DFT results

r2SCAN+rVV10 predicts that La3Te2S(10-13) surface (space group P-3m1) has a surface energy of 0.8 J/m². r²SCAN gives Tb2SnSe4(001) surface (space group P2/m) a surface energy of 0.1 J/m². r²SCAN predicts that inverse spinel MgGa2O4(100) surface (space group P4_122) has a surface energy of 1.7 J/m². r²SCAN gives Cs3P7(110) surface (space group P4_1) a surface energy of 0.1 J/m². r²SCAN gives Magnéli phase V5O9(10-2) surface (space group P-1) a surface energy of 0.9 J/m². r2SCAN+rVV10 predicts that Ag2In2TeS3(110) surface (space group C2) has a surface energy of 0.5 J/m². r²SCAN gives Ti3Ta2C4(101) surface (space group C2/m) a surface energy of 2.3 J/m². r2SCAN+rVV10 gives Lu6FeBi2(11-20) surface (space group P-62m) a surface energy of 1.2 J/m². r²SCAN gives the (110) surface of Pd4InGe (space group Pnma) a surface energy of 1.3 J/m². r²SCAN gives ThRu2Al10(010) surface (space group Cmcm) a surface energy of 1.5 J/m². r²SCAN gives Ba3SiO5(100) surface (space group I4/mcm) a surface energy of 0.8 J/m². r2SCAN+rVV10 predicts that the (101) surface of CuHg2AlTe4 (space group I-4) has a surface energy of 0.5 J/m². r²SCAN gives Ti4WIr3(211) surface (space group Im-3m) a surface energy of 2.6 J/m². r²SCAN predicts that Ba2Hf7O16(11-23) surface (space group R-3) has a surface energy of 0.9 J/m². r²SCAN gives ZrMn6Ga2Sn4(0001) surface (space group P6/mmm) a surface energy of 1.1 J/m². r²SCAN gives Zr3Te(121) surface (space group I-4) a surface energy of 1.4 J/m².